Nb2Mn3Co (space group R-3m) by OFR2 (remark: doubtful: it includes the strain energy of another functional's geometry) => enthalpy of formation -0.17 eV atom⁻¹
triclinic C10H12As2O4 (space group P-1, No. 2) by r²SCAN+D3(BJ) => enthalpy of formation -0.25 eV atom⁻¹
tetragonal La1 Si2 Ta2 (space group I4/mmm, No. 139) by rMS-RPBEl => enthalpy of formation -0.56 eV atom⁻¹
trigonal Mg2 Tl1 Y3 (space group P-3m1, No. 164) by WC => enthalpy of formation -0.25 eV atom⁻¹
trigonal C1 Fe1 Ga1 V1 (space group P-3m1, No. 164) by MACE-MPA-0 (machine-learned potential) => enthalpy of formation -0.25 eV atom⁻¹
tetragonal Al1 Ba1 Cu2 S4 (space group I-42m, No. 121) by GGA-PBEsol => enthalpy of formation -0.97 eV atom⁻¹
tetragonal Bi2 Ca5 O2 (space group P4/mmm, No. 123) by SCAN => enthalpy of formation -1.97 eV atom⁻¹
Ti5W4 (space group P-3m1) by GGA-PBEsol => enthalpy of formation 0.03 eV atom⁻¹
Mo2C (space group P-31m) by HSE (remark: doubtful: it includes the strain energy of another functional's geometry) => enthalpy of formation -0.13 eV atom⁻¹; vs expt.: Mo2C (β, hexagonal, P63/mmc): formation enthalpy -46 kJ/mol (298 K)
Ni5GeS2 (space group I4/mmm) by N12 (remark: doubtful: it includes the strain energy of another functional's geometry) => enthalpy of formation -0.45 eV atom⁻¹
orthorhombic Co6 Ge5 Ti1 (space group Cmmm, No. 65) by SevenNet-l3i5 (machine-learned potential) (remark: doubtful: it relaxed to a cell whose proportions differ from the given one's by over 8%) => enthalpy of formation -0.26 eV atom⁻¹
tetragonal Be1 Hg3 Te4 (space group P-4m2, No. 115) by AM05 (remark: doubtful: it includes the strain energy of another functional's geometry) => enthalpy of formation -0.17 eV atom⁻¹
orthorhombic Ag2 Mg1 Sn1 Te4 (space group Aem2, No. 39) by PET-MAD-S 1.6+D3(BJ) (machine-learned potential) => enthalpy of formation -0.36 eV atom⁻¹
tetragonal H4NI by SCAN+rVV10 => enthalpy of formation -0.57 eV atom⁻¹; vs expt.: H4NI (rock-salt (B1), Fm-3m): formation enthalpy -202.1 kJ/mol (298 K)
tetragonal Ca6 O2 Si1 Sn1 (space group P4/mmm, No. 123) by LAK (remark: doubtful: it includes the strain energy of another functional's geometry) => enthalpy of formation -1.65 eV atom⁻¹
tetragonal Ga1 Ti1 Zn1 Zr1 (space group I-4m2, No. 119) by r²SCAN => enthalpy of formation -0.41 eV atom⁻¹
monoclinic Mg2 Mo1 O5 (space group C2, No. 5) by r²SCAN => enthalpy of formation -2.56 eV atom⁻¹
Mg4Ta2Ni3Pd3 (space group P4/mmm) by r²SCAN => enthalpy of formation -0.32 eV atom⁻¹
ScHfTi2N4 (space group P2/m) by optPBE-vdW (remark: doubtful: it includes the strain energy of another functional's geometry) => enthalpy of formation -1.93 eV atom⁻¹
α-Mn2O3 (space group Ia-3, No. 206) by vdW-DF-C09 => enthalpy of formation -1.82 eV atom⁻¹; vs expt.: formation enthalpy -959 kJ/mol (bixbyite, 298 K)
tetragonal Br1 C1 N1 (space group P4/nmm, No. 129) by OFR2 (remark: doubtful: it includes the strain energy of another functional's geometry) => enthalpy of formation 0.43 eV atom⁻¹; vs expt.: Br1 C1 N1 (Pmmn): formation enthalpy 33.58 kcal/mol (298 K)
tetragonal La1 P1 Rh1 (space group I4_1md, No. 109) by vdW-DF3-opt2 => enthalpy of formation -1.28 eV atom⁻¹
monoclinic Bi1 Cu4 In3 (space group C2/m, No. 12) by r²SCAN => enthalpy of formation 0.04 eV atom⁻¹
orthorhombic Li3 Pd2 Pt1 Si3 Y3 (space group Imm2, No. 44) by PET-OMAD-S (machine-learned potential) => enthalpy of formation -0.75 eV atom⁻¹
tetragonal Co1 Pd5 Si3 (space group I-4m2, No. 119) by r²SCAN => enthalpy of formation -0.54 eV atom⁻¹
MnP-type PdGe by optB88-vdW => enthalpy of formation -0.38 eV atom⁻¹
tetragonal Cu1 Nb1 (space group P4/mmm, No. 123) by r²SCAN => enthalpy of formation 0.09 eV atom⁻¹
tetragonal Ge4 Ir8 Li3 Mg1 (space group I4/mmm, No. 139) by mBEEF (remark: doubtful: it includes the strain energy of another functional's geometry) => enthalpy of formation -0.30 eV atom⁻¹
orthorhombic O4 Pb2 Si1 (space group Pnma, No. 62) by SCAN (remark: doubtful: it includes the strain energy of another functional's geometry) => enthalpy of formation -2.08 eV atom⁻¹; vs expt.: O4 Pb2 Si1 (phase not stated): formation enthalpy -1363.1 kJ/mol (298 K)
WIr2 (space group C2/m) by SCAN+rVV10 (remark: doubtful: it includes the strain energy of another functional's geometry) => enthalpy of formation -0.26 eV atom⁻¹
Ti2MoS6, sheet by MACE-MPA-0 (machine-learned potential) => enthalpy of formation -1.04 eV atom⁻¹
monoclinic Cd1 I2 O2 Sr2 (space group C2/m, No. 12) by MACE-MPA-0 (machine-learned potential) => enthalpy of formation -2.03 eV atom⁻¹